| compound | symmetry | system | functional | result |
|---|---|---|---|---|
| Ba3AlGe2 | Pnma | - | r2SCAN | magnetic moment per atom 0.0 Bohr magnetons per atom |
| AuICl4 | C2/c | 197Au Mössbauer parameters | r2SCAN+rVV10 | Au quadrupole splitting -0.40 mm/s; main component Vzz of the EFG tensor at Au -3.72 ×10²¹ V/m²; asymmetry parameter η of the Au EFG tensor 0.16 |